With r2SCAN shifted to the HSE06 gap, we obtain for ordered Sr0.5Ca0.5O (R-3m) a refractive index n (λ → ∞) of 1.83, a clamped-ion dielectric permittivity ε(∞) of 3.33, an index of refraction at 589 nm of 1.86, a Δn (long-wavelength limit) of 0.000, a Δn at 589 nm of 0.001 and a reciprocal dispersive power of 39.
With r²SCAN, we obtain for ZrNbGe (I4/mmm) a modulus of rigidity of 67.7 GPa, a Young's modulus of 177 GPa, a transverse contraction ratio of 0.31, a theoretical density of 7.63 g/cm³, a hydrostatic bulk modulus of 152 GPa and a universal anisotropy factor AU of 3.4.
With r²SCAN, we obtain for FeCo2SnN (P4/mmm) an average volume per atom of 11.5 Å³/atom.
With r2SCAN+rVV10, we obtain for BeIBr (Ima2) an average electron effective mass of 0.78 m_0.
With r²SCAN, we obtain for Ca2Ni3RuGe4 (P-4m2) an average Bader volume of Ca of 12.9 Å³, an average Bader volume of Ni of 15.3 Å³, an average Bader volume of Ru of 19.6 Å³ and an average Bader volume of Ge of 18.2 Å³.
Calculations on Cs3SnGe2Br9 (P-3m1) with r2SCAN+rVV10 yield a DOS-weighted average of E − E_VBM over occupied Ge 4s states of -7.79 eV, a Ge 4p orbital occupancy per atom of 1.7, a Br 4p orbital occupancy per atom of 5.5 and a DOS-weighted average of E − E_VBM over occupied Br 4p states of -3.69 eV.
Calculations on CsNaGe2 (P21/c) with r²SCAN yield a Cs 5p orbital occupancy per atom of 5.9, a DOS-weighted average of E − E_VBM over occupied Cs 5p states of -9.78 eV, a Ge 4s orbital occupancy per atom of 1.6, a DOS-weighted average of E − E_VBM over occupied Ge 4s states of -6.98 eV, a Ge 4p orbital occupancy per atom of 3.0 and a DOS-weighted average of E − E_VBM over occupied Ge 4p states of -1.60 eV.
With r²SCAN, we obtain for CuInTiS3 (P2_1/m) a K0 of 38 GPa.
With r2SCAN + SOC, we obtain for Ag2HgSiTeS3 (Cm) a bandgap (r2SCAN, SOC included) of 0.55 eV.
With r²SCAN, we obtain for PtCu3Au2 (Cmmm) a real permittivity ε′ at 633 nm of -12 and an optical dielectric constant (imaginary part, 633 nm) of 16.
Calculations on Pd6PtGa (P4/mmm) with r²SCAN yield a ħω_p (intraband, unscreened) of 4.71 eV, a lowest of the three principal unscreened plasma energies of 3.91 eV, a lowest plasmon energy of 22.84 eV, a negative of the ratio of the real to the imaginary part of the permittivity at 633 nm of 0.74, a solar absorptance of an opaque sample of 30 % and a visible light transmittance of a 10 nm film of 24 %.
Calculations on K2PbO3 (Cmc21) with r²SCAN yield an average Bader volume of K of 20.2 Å³, an average Bader volume of Pb of 17.3 Å³ and an average Bader volume of O of 17.8 Å³.